Formula; Symmetry; Case; Theory; Electron affinity [eV]
SnSi2CGe2; Imm2; (100) surface, 3.8 Å film; LDA; 4.32